Computed values

Task: estimate the transition-state theory on ωB97M-V//r2SCAN+rVV10 result for tetrakis(ethylmethylamido)hafnium adsorbed on a-SiO2 surface terminated by 4.1 Si-CH3 nm⁻² (1.45 nm² slab cell, gas phase at 10 Pa) (remark: not checked against measurements; one patch of a glass that a learned potential made; the slab may have a lower form).
Answer: lg θeq for molecular adsorption at 250 °C, with no reactions considered -6.8

Task: estimate the optB88-vdW//r2SCAN+rVV10 result for the reaction Ru(tmm)(CO)3 → Ru(tmm)(CO)2* + CO* (Ru(tmm)(CO)3 = tricarbonyl(trimethylenemethane)ruthenium) at a full inhibitor layer of 1-octanethiol (bound by OctSH → C8H17S* + ½ H2; 5.6 per nm²), less one molecule per cell, on pristine TiN(100) (surface cell area 1.78 nm²) (remark: not checked against measurements; the reference layer relaxed to a lower form).
Answer: ΔEr for forming the adsorbed products from the non-interacting reactants 1.43 eV

Task: estimate the transition-state theory on optB88-vdW//r2SCAN+rVV10 result for the reaction [C4H9S]* + AlMe2(OiPr) → Me* + [C4H9S]AlMe(OiPr) (AlMe2(OiPr) = isopropoxodimethylaluminium) at a full inhibitor layer of butanethiol (bound by BuSH → C4H9S* + ½ H2; 6.1 per nm²), less one molecule per cell, on clean W(110) surface (1.48 nm² slab cell, gas phase at 10 Pa) (remark: not checked against measurements; from a constrained structure, not a true saddle; the reference layer relaxed to a lower form; with estimated vibrations).
Answer: log10 of the net rate per site in s⁻¹ at 150 °C, ignoring competing reactions -15.9, log10 of the net rate per site in s⁻¹ at 250 °C, ignoring competing reactions -11.9 and log10 of the net rate per site in s⁻¹ at 350 °C, ignoring competing reactions -9.2

Q: What does transition-state theory on ωB97M-V//r2SCAN+rVV10 give for Mo(CO)6 adsorbed on bare amorphous HfO2 (1.19 nm² cell, gas at 10 Pa) (remark: not checked against measurements; one patch of a glass that a learned potential made)?
A: The lg θeq for molecular adsorption at 250 °C, with no reactions considered is -2.8.

Task: estimate the transition-state theory on optB88-vdW//r2SCAN+rVV10 result for the reaction NiCp2 → C10H9Ni* + H* (by C-H scission; NiCp2 = bis(cyclopentadienyl)nickel) at a full inhibitor layer of aniline (bound by aniline → C6H6N* + ½ H2; 1.9 per nm²) on clean Ru(0001) surface (1.57 nm² slab cell, gas phase at 10 Pa) (remark: not checked against measurements; assumes that the H is carried off; from a constrained structure, not a true saddle; the top may be a constrained point on the way into the layer; with estimated vibrations).
Answer: log10 of the net rate per site in s⁻¹ at 150 °C, ignoring competing reactions 4.3, log10 of the net rate per site in s⁻¹ at 250 °C, ignoring competing reactions 4.2 and log10 of the net rate per site in s⁻¹ at 350 °C, ignoring competing reactions 3.7

Task: estimate the transition-state theory on r2SCAN+rVV10 result for bis(ethylcyclopentadienyl)ruthenium adsorbed on a full inhibitor layer of (dimethylamino)trimethylsilane (bound by SiMe3(NMe2) → SiC5H14N* + ½ H2; 2.0 per nm²) on clean Cu(100) surface (surface cell area 1.01 nm²) (remark: not checked against measurements; crowded by its periodic images; with estimated vibrations).
Answer: Arrhenius activation energy Ea,des for desorption of the intact molecule, T = 250 °C 0.69 eV, log10 of the desorption prefactor of the molecularly adsorbed species in s⁻¹ at 250 °C 18.2, lg(k_des/s⁻¹), molecular desorption, T = 150 °C 10.0, lg(k_des/s⁻¹), molecular desorption, T = 250 °C 11.6 and lg(k_des/s⁻¹), molecular desorption, T = 350 °C 12.6